First-principles data

Formula  Symmetry  System  Method  Computed gap between filled and empty levels [eV]
Pb5SnSe3Te3  Cm  neutral Se vacancy (site 1 of 3), 36-atom cell  DFT (PBEsol)  0.000